Computed values

Formula  Case  Functional  Remark  Result
the reaction PF3* → PF2* + F* on Si-terminated hexagonal MoSi2(10-11)  -  harmonic transition-state theory on RPBE//rev-vdW-DF2  -  log10 of the forward rate constant in s⁻¹ (200 °C) 7.6; log10 of the forward rate constant in s⁻¹ (300 °C) 8.4; log10 of the forward rate constant in s⁻¹ (400 °C) 9.1; log10 of the reaction probability per collision from the gas (300 °C) -5.7
CCCC* + C2* formation from open-chain C6* on the Rh(211) slab  chain-C6: a chain of bare carbon atoms  harmonic transition-state theory on r²SCAN+rVV10//rev-vdW-DF2  the same calculation in rev-vdW-DF2 missed its lab check on barriers; the slab's lower magnetic state isn't used  log10 of the forward rate constant in s⁻¹ (200 °C) 3.6; log10 of the forward rate constant in s⁻¹ (300 °C) 5.4; log10 of the forward rate constant in s⁻¹ (400 °C) 6.6; log10 of the backward rate constant in s⁻¹ (300 °C, per site at unit coverages) -2.6
conversion of adsorbed C$_{2}$H$_{6}$ to 2 CH$_{3}$ adsorbates on the (210) surface of TiSi (Si-terminated, axis order b < c < a)  -  harmonic transition-state theory on optB88-vdW//rev-vdW-DF2  the same calculation in rev-vdW-DF2 missed its lab check on barriers  log10 of the forward rate constant in s⁻¹ (200 °C) -13.5; log10 of the forward rate constant in s⁻¹ (300 °C) -9.1; log10 of the forward rate constant in s⁻¹ (400 °C) -6.0; log10 of the backward rate constant in s⁻¹ (300 °C, per site at unit coverages) -3.6; log10 of the reaction probability per collision from the gas (300 °C) -20.8
H abstraction from adsorbed BHOC(CF$_{3}$)(CHC(CF$_{3}$)(O)), giving BOC(CF$_{3}$)(CHC(CF$_{3}$)(O))* + H*, on Ir(211)  -  harmonic transition-state theory on RPBE//rev-vdW-DF2  -  log10 of the forward rate constant in s⁻¹ (200 °C) 10.5; log10 of the forward rate constant in s⁻¹ (300 °C) 11.1; log10 of the forward rate constant in s⁻¹ (400 °C) 11.4; log10 of the backward rate constant in s⁻¹ (300 °C, per site at unit coverages) 2.1
MoOI* → MoI* + O* on Mo(110)  -  harmonic transition-state theory on optB88-vdW//rev-vdW-DF2  the same calculation in rev-vdW-DF2 missed its lab check on barriers  log10 of the forward rate constant in s⁻¹ (200 °C) 8.5; log10 of the forward rate constant in s⁻¹ (300 °C) 9.2; log10 of the forward rate constant in s⁻¹ (400 °C) 9.7; log10 of the backward rate constant in s⁻¹ (300 °C, per site at unit coverages) 7.8
reaction AlH3* + CuCl* → AlH3Cl* + Cu* on Cu(111)  -  harmonic transition-state theory on optB88-vdW//rev-vdW-DF2  the same calculation in rev-vdW-DF2 missed its lab check on barriers; a lower path, on which other bonds change too, may exist; further bonds break past the saddle  log10 of the forward rate constant in s⁻¹ (200 °C, per site at unit coverages) 10.2; log10 of the forward rate constant in s⁻¹ (300 °C, per site at unit coverages) 10.6; log10 of the forward rate constant in s⁻¹ (400 °C, per site at unit coverages) 10.9; log10 of the backward rate constant in s⁻¹ (300 °C, per site at unit coverages) 7.6
*Al(C$_{2}$H$_{5}$)$_{2}$Br → *Al(C$_{2}$H$_{5}$)Br + *C$_{2}$H$_{5}$ on the Al-terminated (110) facet of Al$_{3}$Ta  -  harmonic transition-state theory on RPBE//rev-vdW-DF2  no saddle was found on the path  log10 of the forward rate constant in s⁻¹ (200 °C) 12.6; log10 of the forward rate constant in s⁻¹ (300 °C) 12.7; log10 of the forward rate constant in s⁻¹ (400 °C) 12.9; log10 of the backward rate constant in s⁻¹ (300 °C, per site at unit coverages) 11.6; log10 of the reaction probability per collision from the gas (300 °C) -1.1
surface decomposition of Si$_{3}$H$_{8}$* to SiH$_{3}$SiH$_{2}$SiH$_{2}$* + H* on the Si termination of Mo$_{3}$Si(110)  -  harmonic transition-state theory on optB88-vdW//rev-vdW-DF2  the same calculation in rev-vdW-DF2 missed its lab check on barriers; it probably has a faster way to split  log10 of the forward rate constant in s⁻¹ (200 °C) 12.0; log10 of the forward rate constant in s⁻¹ (300 °C) 12.2; log10 of the forward rate constant in s⁻¹ (400 °C) 12.4; log10 of the reaction probability per collision from the gas (300 °C) 0.0
reaction Co(CH$_{3}$NC(CH$_{3}$)NCH$_{2}$)* → Co* + CH$_{3}$NC(CH$_{3}$)NCH$_{2}$* on Co/Si-terminated CoSi(100)  -  harmonic transition-state theory on optB88-vdW//rev-vdW-DF2  the same calculation in rev-vdW-DF2 missed its lab check on barriers  log10 of the forward rate constant in s⁻¹ (200 °C) 4.4; log10 of the forward rate constant in s⁻¹ (300 °C) 5.8; log10 of the forward rate constant in s⁻¹ (400 °C) 6.7; log10 of the backward rate constant in s⁻¹ (300 °C, per site at unit coverages) 7.6
surface reaction Ta(NH$_{2}$)(HI)I$_{3}$* → Ta(NH$_{2}$)I$_{3}$* + HI* on the N termination of ε-phase TaN(10$\bar{1}$1)  -  harmonic transition-state theory on optB88-vdW//rev-vdW-DF2  the same calculation in rev-vdW-DF2 missed its lab check on barriers; further bonds break past the saddle  log10 of the forward rate constant in s⁻¹ (200 °C) 10.5; log10 of the forward rate constant in s⁻¹ (300 °C) 10.8; log10 of the forward rate constant in s⁻¹ (400 °C) 11.1; log10 of the backward rate constant in s⁻¹ (300 °C, per site at unit coverages) 0.8
CH$_{2}$CHCHC* + O* → CHCHCHC* + OH* step on the (10$\bar{1}$1) surface of Ru  -  harmonic transition-state theory on rev-vdW-DF2  this method missed its lab check on barriers; a lower path, on which other bonds change too, may exist  log10 of the forward rate constant in s⁻¹ (200 °C, per site at unit coverages) -2.2; log10 of the forward rate constant in s⁻¹ (300 °C, per site at unit coverages) 0.5; log10 of the forward rate constant in s⁻¹ (400 °C, per site at unit coverages) 2.4; log10 of the backward rate constant in s⁻¹ (300 °C, per site at unit coverages) 1.3
cleavage of Ir(CH$_{2}$CHCH$_{2}$)$_{3}$* into Ir(CH$_{2}$CHCH$_{2}$)$_{2}$* and CH$_{2}$CHCH$_{2}$* on IrSi(011) terminated by Si (axis convention b < a < c)  -  harmonic transition-state theory on optB88-vdW//rev-vdW-DF2  the same calculation in rev-vdW-DF2 missed its lab check on barriers; the barrier may be far too high, as the path may not begin at the reactant's lowest pose; DFT didn't follow the whole path  log10 of the forward rate constant in s⁻¹ (200 °C) 4.2; log10 of the forward rate constant in s⁻¹ (300 °C) 5.7; log10 of the forward rate constant in s⁻¹ (400 °C) 6.8; log10 of the backward rate constant in s⁻¹ (300 °C, per site at unit coverages) -6.8; log10 of the reaction probability per collision from the gas (300 °C) 0.0
reaction CHNH2* → CNH2* + H* on Si-terminated ZrSi2(021) (axes c < a < b)  -  harmonic transition-state theory on rev-vdW-DF2  this method missed its lab check on barriers  log10 of the forward rate constant in s⁻¹ (200 °C) 4.2; log10 of the forward rate constant in s⁻¹ (300 °C) 5.8; log10 of the forward rate constant in s⁻¹ (400 °C) 6.9; log10 of the backward rate constant in s⁻¹ (300 °C, per site at unit coverages) 7.2
step in which adsorbed AlH$_{3}$Cl and adsorbed CoCl react to give adsorbed AlH$_{2}$Cl and adsorbed CoHCl on Al/Co-terminated CoAl(110)  -  harmonic transition-state theory on RPBE//rev-vdW-DF2  the program warned about an electronic state  log10 of the forward rate constant in s⁻¹ (200 °C, per site at unit coverages) -0.6; log10 of the forward rate constant in s⁻¹ (300 °C, per site at unit coverages) 1.8; log10 of the forward rate constant in s⁻¹ (400 °C, per site at unit coverages) 3.5; log10 of the backward rate constant in s⁻¹ (300 °C, per site at unit coverages) -4.3
the reaction SiCl* + H* → HCl* + Si* on Ru/Si-terminated CsCl-type RuSi(110)  -  harmonic transition-state theory on RPBE//rev-vdW-DF2  -  log10 of the forward rate constant in s⁻¹ (200 °C, per site at unit coverages) -4.2; log10 of the forward rate constant in s⁻¹ (300 °C, per site at unit coverages) -1.2; log10 of the forward rate constant in s⁻¹ (400 °C, per site at unit coverages) 0.9; log10 of the backward rate constant in s⁻¹ (300 °C, per site at unit coverages) 12.0
reaction Sc(CH3CH(CH2)CH3)Cp2* → ScCp2* + CH3CH(CH2)CH3* on Al/Sc-terminated Al3Sc(111)  -  harmonic transition-state theory on rev-vdW-DF2  this method missed its lab check on barriers; a pose with a barely broken bond is lower  log10 of the forward rate constant in s⁻¹ (200 °C) 11.4; log10 of the forward rate constant in s⁻¹ (300 °C) 11.8; log10 of the forward rate constant in s⁻¹ (400 °C) 12.1
the reaction AlH2* + CuCl* → AlH2Cl* + Cu* on Al-terminated θ-CuAl2(001)  -  harmonic transition-state theory on rev-vdW-DF2  this method missed its lab check on barriers; the saddle is only one stage's, and another may be higher; a lower minimum lies just before the saddle; DFT didn't follow the whole path  log10 of the forward rate constant in s⁻¹ (200 °C, per site at unit coverages) 9.1; log10 of the forward rate constant in s⁻¹ (300 °C, per site at unit coverages) 9.7; log10 of the forward rate constant in s⁻¹ (400 °C, per site at unit coverages) 10.1
HCl_ads → Cl_ads + H_ads on NbSi$_{2}$(10$\bar{1}$2), Si-terminated  -  harmonic transition-state theory on rev-vdW-DF2  this method missed its lab check on barriers; the saddle has no imaginary mode on a rigid slab; the saddle is mainly another motion than the bond's breaking  log10 of the forward rate constant in s⁻¹ (200 °C) 11.4; log10 of the forward rate constant in s⁻¹ (300 °C) 11.4; log10 of the forward rate constant in s⁻¹ (400 °C) 11.5; log10 of the backward rate constant in s⁻¹ (300 °C, per site at unit coverages) -1.4; log10 of the reaction probability per collision from the gas (300 °C) -0.7
SiF$_{3}$I* -> SiF$_{2}$I* + F* on δ-Ni$_{2}$Si(100) with Ni termination, in the b < a < c setting  -  harmonic transition-state theory on optB88-vdW//rev-vdW-DF2  the same calculation in rev-vdW-DF2 missed its lab check on barriers; DFT didn't follow the whole path  log10 of the forward rate constant in s⁻¹ (200 °C) 3.6; log10 of the forward rate constant in s⁻¹ (300 °C) 5.1; log10 of the forward rate constant in s⁻¹ (400 °C) 6.2; log10 of the reaction probability per collision from the gas (300 °C) -4.2
the reaction WOCl* → WCl* + O* on Si-terminated tetragonal WSi2(112)  -  harmonic transition-state theory on rev-vdW-DF2  this method missed its lab check on barriers; a much lower path may exist  log10 of the forward rate constant in s⁻¹ (200 °C) -0.4; log10 of the forward rate constant in s⁻¹ (300 °C) 2.0; log10 of the forward rate constant in s⁻¹ (400 °C) 3.6
the reaction SiI2OC(CH3)(CHC(CH3)(O))* → acac* + SiI2* on Ni/Si-terminated NiSi(111)  acac: acetylacetonate  harmonic transition-state theory on RPBE//rev-vdW-DF2  -  log10 of the forward rate constant in s⁻¹ (200 °C) 5.4; log10 of the forward rate constant in s⁻¹ (300 °C) 6.8; log10 of the forward rate constant in s⁻¹ (400 °C) 7.9
reaction of adsorbed Al(C$_{2}$H$_{5}$)$_{3}$ with adsorbed TiBr$_{4}$ to give adsorbed Al(C$_{2}$H$_{5}$)$_{3}$Br and adsorbed TiBr$_{3}$ on Al-terminated γ-TiAl(110)  -  harmonic transition-state theory on optB88-vdW//rev-vdW-DF2  the same calculation in rev-vdW-DF2 missed its lab check on barriers; the saddle is only one stage's, and another may be higher; DFT didn't follow the whole path  log10 of the forward rate constant in s⁻¹ (200 °C, per site at unit coverages) 9.2; log10 of the forward rate constant in s⁻¹ (300 °C, per site at unit coverages) 10.1; log10 of the forward rate constant in s⁻¹ (400 °C, per site at unit coverages) 10.7; log10 of the backward rate constant in s⁻¹ (300 °C, per site at unit coverages) 10.4
elementary step CH$_{2}$NH* → CH$_{2}$N* + H* on the Si-terminated (011) surface of PtSi (axes b < a < c)  -  harmonic transition-state theory on rev-vdW-DF2  this method missed its lab check on barriers  log10 of the forward rate constant in s⁻¹ (200 °C) -0.3; log10 of the forward rate constant in s⁻¹ (300 °C) 2.1; log10 of the forward rate constant in s⁻¹ (400 °C) 3.9; log10 of the backward rate constant in s⁻¹ (300 °C, per site at unit coverages) 2.2; log10 of the reaction probability per collision from the gas (300 °C) 0.0
CHNC* → CNC* + H* on Co(0001)  -  harmonic transition-state theory on RPBE//rev-vdW-DF2  -  log10 of the forward rate constant in s⁻¹ (200 °C) 6.3; log10 of the forward rate constant in s⁻¹ (300 °C) 7.5; log10 of the forward rate constant in s⁻¹ (400 °C) 8.4; log10 of the backward rate constant in s⁻¹ (300 °C, per site at unit coverages) 8.0